Simulation summary

MgSeO<sub>3</sub> (Pnma) was studied in r²SCAN, where its mass per unit volume equals 4.42 g/cc and its cohesive energy equals 4.31 eV atom⁻¹.